Simulation summary

Re on Ru's site in amorphous Ru50Zr50, mean over sites by RPBE on r2SCAN geometries (remark: the same calculation in r2SCAN missed its lab check; a learned potential made the glass; sites were chosen for an easy hop of the host's atom) => activation energy of the vacancy hop relative to Ru's own (barrier difference less binding) 0.25 eV
Re substituting for Ru in amorphous Ru72B28, mean of the per-site values by RPBE on r2SCAN geometries (remark: the same calculation in r2SCAN missed its lab check; a learned potential made the glass; sites were chosen for an easy hop of the host's atom) => activation energy of the vacancy hop relative to Ru's own (barrier difference less binding) 0.24 eV